{"compound": "rhombohedral LaAlO3", "space_group": "R-3c", "system": "Ca on La's site next to Mg on Al's site, charge 0, atom: Mg with 6 O at 1.96 to 2.14 Å, part of the defect", "method": "r2SCAN", "Mg Bader charge q (ground state) [e]": 1.66}
{"compound": "h-BN", "system": "Mg replacing B paired with Mg replacing B, at the measured lattice, charge 0, atom: Mg with 4 N at 1.98 to 2.24 Å, part of the defect", "method": "r2SCAN", "Mg Bader charge q (ground state) [e]": 1.63}
{"compound": "RhSi", "space_group": "Pnma, No. 62", "system": "Mg interstitial migration, axes b < a < c", "method": "r2SCAN", "q_Bader(Mg) at the transition state [e]": 1.58, "Mg magnetic moment at the saddle point [Bohr magnetons]": 0, "relaxation volume ΔV_rel at the transition state [Å3]": 19.4, "nearest magnesium-rhodium distance at the transition state [Å]": 2.36, "nearest magnesium-silicon distance at the transition state [Å]": 2.36}